DFT results

[GAM] Fe3CoPt2Ni2 intermetallic (Pmmm, #47), neutral vacant Ni site (next to 8 Fe and 4 Pt), 32-atom simulation cell: electronic density of states near the Fermi level (within about 0.4 eV) = 0.799 states/eV per atom, spin polarization near the Fermi level = -67.89 %, M_tot per cell = 52.18 μ_B, maximum local spin moment = 3.102 μ_B
[PET-OMat-S (machine-learned potential)] A15 Ti3Ir, Bi incorporated on the Ti sublattice, on 1 of 24 sublattice sites: substitution energy = 1.37 eV
[r²SCAN] silver zinc zirconium selenide (Ag2ZnZrSe4) (Fmm2, #42): median photon energy of the optical transitions = 4.281 eV
[HSE] chalcopyrite CuAlS2, P incorporated on the Cu sublattice, on 1 of 8 sublattice sites (remark: doubtful: it includes the strain energy of another functional's geometry): substitution energy = 3.57 eV
[SevenNet-0 (machine-learned potential)] hafnium chromium silicide (Hf2CrSi2) (P4/mbm, #127): formation energy from the elements = -0.68 eV per atom
[DFT-LDA] Sn2SiGe3 (I-4m2), (100) surface, 8.4 Å film, hydrogen-capped: ionization potential = 4.48 eV
[r²SCAN] zirconium sulfide (Zr3S) (Cmcm, #63): unit-cell parameter a = 3.639 angstrom, unit-cell edge length b = 10.17 angstrom, lattice constant c = 8.460 angstrom
[r²SCAN] calcium copper oxide (Ca2Cu3O5) (Cmmm, #65), Ag incorporated on the Ca sublattice, on 1 of 8 sublattice sites: electronic density of states near the Fermi level (within about 0.4 eV) = 0.264 states/eV per atom
[GGA-PBEsol] ScCuGa2 (Cmcm): softest optical mode frequency at q = 0 (negative if unstable) = 83.27 cm^-1
[DFT-LDA] Sc5ZrRh4 intermetallic (P4/mmm, #123), (110) facet, 6.8 Å thick: calculated E_gap = 0.00 eV
[HSE] zirconium tantalum tungsten carbide (ZrTaW2C4) (P2_1/m, #11), (010) facet, 4.7 Å thick: electron work function = 4.11 eV
[GGA-PBEsol] WMoS2Se2 (Pmn2_1, #31), Ta incorporated on the W sublattice, on 1 of 4 sublattice sites (remark: doubtful: it includes the strain energy of another functional's geometry): substitution energy = -0.56 eV
[HISS+SOC] WCr intermetallic (Imma, #74), (001) facet, 4.3 Å thick: electronic density of states near the Fermi level (within about 0.2 eV) = 0.536 states/eV per atom
[vdW-DF3-opt1] Ba2Sr3Ca4 intermetallic (C2/m, #12): electronic density of states near the Fermi level (within about 0.2 eV) = 1.401 states/eV per atom
[r2SCAN+rVV10] sodium indium oxide (Na5InO4) (Pmmn, #59), (001) facet, 10.9 Å thick: ionization potential = 4.60 eV
[PET-OMAD-S (machine-learned potential)] magnesium ruthenium germanide (MgRu2Ge2) (I4/mmm, #139) (remark: without LO-TO splitting): top zone-centre optical mode = 293 cm^-1